DFT results

Crystal & Space group & Case & Functional & Electron affinity [eV] \\
\hline
BaCuBiSe3(010) slab & P2_1/m & 8.3 Å film & r²SCAN+SOC & 3.47 \\